At the r²SCAN level, a two-dimensional (2D) nanosheet of AsSeCl (remark: doubtful) shows an ionization energy of 5.82 eV. According to r²SCAN, the (10-10) surface of SrAu6Si [R-3m] (5.8 Å film) has a mean distance to the nearest neighbour of 2.553 Å, a distance between the film's outermost nuclei of 5.198 Å and a shortest distance between two atoms of 2.412 Å. According to GGA-PBEsol, the (010) surface of Cu2HgSiSeTe3 [Cm] (4.3 Å film) (remark: doubtful: the cells may differ in a second way, such as a distortion that only some of them made, so their differences needn't come from the stated change) has an electron affinity of 4.34 eV. At the rVV10 level, a two-dimensional (2D) nanosheet of strontium diiodide [R-3m, rhombohedral] (layer count 2) shows an ionization energy of 6.75 eV. According to HSE, a nitrogen-for-sulfur substitution (N_S) (site 3 of 4) in MoLiS2 [P-1, triclinic] (substituted fraction x = 1/24) has a substitution energy of 2.16 eV. At the GGA-PBEsol level, a bromine-for-sulfur substitution (Br_S) (next to 1 Pb, 3 Rb and 2 Th) in PbThRb2S4 [P2/m, monoclinic] (6.25% Br doping) (remark: doubtful: the moment doesn't fit the electron count, so bands are partly filled on this k-mesh) shows a net spin moment of the cell of 0.667 μB and a largest spin moment on one atom of 0.053 μB. At the r²SCAN level, Sn substituting for Al (site 7 of 7) in Al7As5Sb2 [R3m] (1 in 21) (remark: doubtful) shows a net spin moment of the cell of 0.250 μB and a largest spin moment on one atom of 0.040 μB. According to GGA-PBEsol, Pd4Gd2SiGe3 [Amm2, orthorhombic] has a density of 9.259 g/cm³, a mean distance to the nearest neighbour of 2.558 Å, a lattice constant a of 5.940 Å, a lattice constant b of 5.923 Å, a lattice constant c of 10.05 Å and a mean distance from Si to its 5 nearest neighbours of 2.402 Å. According to HSE, NiPd2Ge4 [R-3m, rhombohedral] has a theoretical band gap of 0.00 eV. According to r²SCAN, sodium acid fluoride [Pnnm, orthorhombic] has a mean electron effective mass of 0.60 m_e. At the DFT-LDA level, a tin-for-magnesium substitution (Sn_Mg) (site 2 of 3) in InMg7 [P-6m2, hexagonal] (4.76% Sn doping) shows a density of states within about 0.4 eV of the Fermi level of 0.413 states/eV per atom. According to r2SCAN+D3(BJ)-ATM, In3AsSSe2 [Pmn21, orthorhombic] (remark: doubtful: it includes the strain energy of another functional's geometry) has a formation energy of -0.60 eV/atom. At the r²SCAN level, a (010) slab of Cu2GeO3 [Cc, monoclinic] (15.9 Å thick layer) (remark: doubtful: the cells may differ in a second way, such as a distortion that only some of them made, so their differences needn't come from the stated change) shows an electron affinity of 5.37 eV. According to optB88-vdW, a cadmium-for-scandium substitution (Cd_Sc) in ScY2MgC [P4/mmm, tetragonal] (substituted fraction x = 1/6) has a density of states within about 0.4 eV of the Fermi level of 0.840 states/eV per atom. According to SevenNet-l3i5 (machine-learned potential), Sr2Au [Pnnm] has a formation energy of -0.57 eV/atom. At the r²SCAN level, PbCdKCsO4 [P2/m, monoclinic] shows a bulk modulus of 79 GPa. According to GGA-PBEsol, Ni2CoFeB2 [Cm, monoclinic] has a density of states within about 0.4 eV of the Fermi level of 0.928 states/eV per atom, a spin polarisation near the Fermi level of -40.99 % and a largest spin moment on one atom of 1.811 μB. At the HSE level, FeAgI4 [I-4, tetragonal] (remark: not the ground state; doubtful) shows a theoretical widest gap near the Fermi level of 1.688 eV and a theoretical gap between filled and empty levels of 1.688 eV. At the GGA-PBEsol level, PdMgSrSi2 [I-4m2, tetragonal] shows a lowest optical phonon at the zone centre (negative if imaginary) of 113.0 cm⁻¹. At the N12 level, a (001) slab of ZnInScSe3 [P21/m, monoclinic] (9.7 Å thick layer) shows an ionization energy of 4.89 eV. At the r²SCAN level, a manganese-for-germanium substitution (Mn_Ge) in niobium digermanide [P3212, trigonal] (substituted fraction x = 1/18) shows a lattice constant a of 4.971 Å, a lattice constant c of 6.811 Å, a mean distance from the doped site to its 10 nearest neighbours of 2.791 Å and a change in volume per atom of 0.101 %. At the r2SCAN+D3(BJ)-ATM level, Al3Cu4 [R-3, rhombohedral] shows a density of states within about 0.4 eV of the Fermi level of 0.171 states/eV per atom. At the r2SCAN+SOC level, a neutral copper vacancy (V_Cu) (12-fold site) in Ga2Cu3Y [P63/mmc, hexagonal] (36-atom cell, chemical potentials of the pure elements) shows a formation energy of 1.25 eV. At the r²SCAN level, an oxygen-for-carbon substitution (O_C) in Zr2HfCN2 [I4/mmm, tetragonal] (substituted fraction x = 1/5) shows a lattice constant a of 3.252 Å, a lattice constant c of 13.81 Å, a mean distance from the doped site to its 6 nearest neighbours of 2.373 Å and a change in volume per atom of -0.387 %. According to r²SCAN, a selenium-for-nitrogen substitution (Se_N) in Hf5BN4 [I4/m, tetragonal] (substituted fraction x = 1/12) has a lattice constant a of 7.376 Å, a lattice constant c of 4.627 Å, a mean distance from the doped site to its 6 nearest neighbours of 2.542 Å and a change in volume per atom of 4.556 %. At the HSE level, a tin-for-germanium substitution (Sn_Ge) in HfGe2SiO8 [C2/m, monoclinic] (substituted fraction x = 1/4) shows a theoretical widest gap near the Fermi level of 4.261 eV and a theoretical gap between filled and empty levels of 4.261 eV. At the r²SCAN level, a (010) slab of wolframite-type gallium orthotantalate [P2/c, monoclinic] (11.2 Å thick layer) shows an ionization energy of 7.86 eV. At the HSE level, a (100) slab of Au4Pd2Ti [C2/m, monoclinic] (13.5 Å thick layer) shows a density of states within about 0.2 eV of the Fermi level of 0.371 states/eV per atom. According to r2SCAN+rVV10, a neutral titanium vacancy (Vac_Ti) (site 1 of 4) in VTi9Si6 [P312, trigonal] (32-site supercell) has a density of states within about 0.4 eV of the Fermi level of 0.620 states/eV per atom, a spin polarisation near the Fermi level of -1.16 %, a net spin moment of the cell of 1.898 μB and a largest spin moment on one atom of 0.487 μB. According to r²SCAN, a sulfur-for-tellurium substitution (S_Te) (site 1 of 4) in HgCd6Se3Te4 [Imm2, orthorhombic] (substituted fraction x = 1/8) has a theoretical widest gap near the Fermi level of 0.619 eV and a theoretical gap between filled and empty levels of 0.619 eV. At the N12 level, a (101) slab of Ru2LaSb2 [I4/mmm, tetragonal] (4.1 Å thick layer) shows a work function of 4.08 eV. At the GGA-PBEsol level, a (010) slab of Sn2AgAs3 [Cc, monoclinic] (12.8 Å thick layer) shows a work function of 4.57 eV.